## amorphous indium gallium oxide with an atomic In:Ga ratio of 1:2, 24 In atoms, defect-free, quenched sample 7
LAK on r²SCAN geometries results
remark: such values missed their lab check, which had only other elements; a learned potential made the glass
overall mean magnitude of the ¹¹⁵In NMR quadrupolar coupling C_Q: 238 MHz
mean absolute ¹¹⁵In quadrupolar coupling constant C_Q over the 9 sites coordinated by 5 O atoms: 238 MHz
mean absolute ¹¹⁵In quadrupolar coupling constant C_Q over the 13 sites coordinated by 6 O atoms: 232 MHz

## a-In–Ga–Zn–O with cation ratio In:Ga:Zn = 1:1:4, 12 In atoms, defect-free, quenched sample 6
r²SCAN with semicore states results
remark: such values missed their lab check, which had only other elements; a learned potential made the glass
overall mean magnitude of the ¹¹⁵In NMR quadrupolar coupling C_Q: 256 MHz
mean absolute ¹¹⁵In quadrupolar coupling constant C_Q over the 7 sites coordinated by 5 O atoms: 242 MHz
mean absolute ¹¹⁵In quadrupolar coupling constant C_Q over the 4 sites coordinated by 6 O atoms: 264 MHz

## a-In–Ga–Zn–O with cation ratio In:Ga:Zn = 1:4:1, 12 In atoms, defect-free, quenched sample 4
r²SCAN with semicore states results
remark: such values missed their lab check, which had only other elements; a learned potential made the glass
overall mean magnitude of the ¹¹⁵In NMR quadrupolar coupling C_Q: 221 MHz
mean absolute ¹¹⁵In quadrupolar coupling constant C_Q over the 3 sites coordinated by 5 O atoms: 277 MHz
mean absolute ¹¹⁵In quadrupolar coupling constant C_Q over the 9 sites coordinated by 6 O atoms: 203 MHz